r²SCAN+SOC predicts that tetragonal Ca4Mg4SnGe3 (No. 107) has an enthalpy of mixing ΔH_mix from the P4/nmm end members CaMgSn and CaMgGe of 11.53 meV atom⁻¹.
SCAN+rVV10 predicts that tetragonal Ca4Mg4Sn3Ge (No. 107) (remark: doubtful: it includes the strain energy of another functional's geometry) has an enthalpy of mixing ΔH_mix from the P4/nmm end members CaMgSn and CaMgGe of 9.547 meV atom⁻¹.